Calculated properties

Task: estimate the r2SCAN result for gold-197 Mössbauer spectra of Zr₃NiPtAuZn₃ (P6̄).
Answer: Au quadrupole splitting 1.86 mm/s, zz component of the Au electric-field-gradient tensor in its principal axis system 17.6 ×10²¹ V/m² and Au-site field-gradient asymmetry parameter 0.00